UPAs in P4/nmm, no. 129 | PBEsol+SOC | average DOS within approximately ±0.2 eV of the Fermi level 1.683 states/eV per atom | maximum local spin moment 0.999 μB | largest magnitude of the atomic orbital moment μ_L 1.364 μB
La5Ag4Sn in P4/mmm, +2.25% shear strain between [110] and [001] | r2SCAN | average DOS within approximately ±0.2 eV of the Fermi level 0.895 states/eV per atom | total energy per atom referenced to zero strain 0.895 meV/atom | shear stress 0.448 GPa
Ti₆O in P3̄1m, no. 162 | PBEsol | average DOS within approximately ±0.2 eV of the Fermi level 0.753 states/eV per atom
Sr₃Zn₄Si₂ in C2/m, no. 12, (001) in-plane biaxial strain of +0.75% | r2SCAN | average DOS within approximately ±0.2 eV of the Fermi level 0.440 states/eV per atom | total energy per atom referenced to zero strain 0.673 meV/atom | mean biaxial stress (tension positive) 0.792 GPa